MgVH4 (R-3m); GGA-PBE; magnetic moment 0.16 μ_B/atom
Pd2I5Br (C2); r2SCAN+rVV10; magnetic moment 0.00 μ_B/atom
KNa2MnF6 (P-3); r2SCAN+U (remark: the magnetic order is undecided); magnetic moment 0.40 μ_B/atom
Cs2TeO3 (P-3m1); GGA-PBE; magnetic moment 0.00 μ_B/atom
NaAuO2 (C2/m); r²SCAN; magnetic moment 0.00 μ_B/atom
Nb2Pb2C (P-3m1); r²SCAN; magnetic moment 0.00 μ_B/atom
TlPb(NO2)3 (P1); r²SCAN; magnetic moment 0.00 μ_B/atom
RaBa2ScS4Cl (I4/mcm); r²SCAN; magnetic moment 0.00 μ_B/atom
Be2Ga2O5 (C2/c); r²SCAN; magnetic moment 0.00 μ_B/atom
Ni2Si (P-62m); GGA-PBE; magnetic moment 0.00 μ_B/atom
Mn7VO12 (C2/c); r2SCAN+U (remark: the magnetic order is undecided); magnetic moment 1.50 μ_B/atom
CsVBr3 (P63/mmc); r2SCAN+U; magnetic moment 0.00 μ_B/atom
Li2FeCrO4 (I-4m2); r2SCAN+U; magnetic moment 0.00 μ_B/atom
Na2AgAs (Cmcm); HSEsol; magnetic moment 0.00 μ_B/atom
Mn3Fe2B2 (C2/c); r²SCAN; magnetic moment 1.87 μ_B/atom
Fe12NiN4 (Im-3); r²SCAN; magnetic moment 0.73 μ_B/atom